Simulation summary

| formula | symmetry | case | method | remark | ⁵¹V nuclear quadrupole coupling constant (NQCC) [MHz] | asymmetry parameter η |
|---|---|---|---|---|---|---|
| HfSiO4 | I41/amd | vanadium (V, which isn't a vacancy) on Hf's site, charge -1, spin 1, about Cs symmetry, nucleus: V with 7 O at 2.01 to 2.28 Å, part of the defect and with the most spin | DFT-HSE06 | not checked against measurements | 8.29 | 0.67 |